First-principles data

HSE06@PBE gives ordered Cd₀.₅Zn₀.₅GeO₃ (space group R3) (on the lattice of CdZnSn2O6) a calculated minimum direct band gap of 2.454 eV. HSE gives AlNaNBr (space group R3m) a calculated minimum direct band gap of 0.343 eV. GGA-PBEsol predicts that Ga₂MgS₂Se₂ (space group C2) has a calculated minimum direct band gap of 2.215 eV. r²SCAN predicts that InBiAu₂O₄ (space group P3̄m1) has a calculated minimum direct band gap of 1.692 eV. HSE06@PBE predicts that Pb2Hg2SeTe3 (space group Cm) (+2.4% uniaxial strain along [010]) has a calculated minimum direct band gap of 1.094 eV. r²SCAN gives WMo3O12 (space group Pm) (-1% uniaxial strain along [100]) a calculated minimum direct band gap of 2.421 eV. In experiments on AlSb (zincblende, F-43m), the smallest direct gap is 2.2 eV (300 K). GW (G0W0@PBE) gives wurtzite AlSb (space group P63mc) a calculated minimum direct band gap of 1.581 eV. r2SCAN0 gives sodium chlorostannate (space group Fm3̄m) a calculated minimum direct band gap of 4.628 eV. In experiments on unstrained H2 (solid, P63/mmc), the band gap is 15.0 eV (solid molecular hydrogen). GW (G0W0@LDA) predicts that hydrogen (space group Cmmm) (+1.5% shear strain between [010] and [100]) has a calculated minimum direct band gap of 14.71 eV. GGA-PBEsol gives KNbO3 (space group Amm2) (-1% biaxial strain in the (100) plane) a calculated minimum direct band gap of 2.548 eV. PBE+D4 predicts that ordered Mg₀.₃₇₅Cd₀.₁₂₅Zn₀.₅O (space group Pm) has a calculated minimum direct band gap of 0.882 eV. HSE06@PBE predicts that AgNaO (space group I4/mmm) (started as I4/mmm) has a calculated minimum direct band gap of 2.577 eV. HSE gives PbSiN₂ (space group P3m1) a calculated minimum direct band gap of 1.841 eV. HSE06@PBE predicts that SnSi₂O₆ (space group C222) (-1.5% biaxial strain in the (100) plane) has a calculated minimum direct band gap of 5.098 eV. HSE06@PBE predicts that LAH (space group I4₁/a) has a calculated minimum direct band gap of 4.879 eV. Experimentally, Zn2SiO4 (willemite, R-3) has a band gap of 5.4 eV. GGA-PBEsol gives zinc silicate (space group Pbam) a calculated minimum direct band gap of 2.300 eV.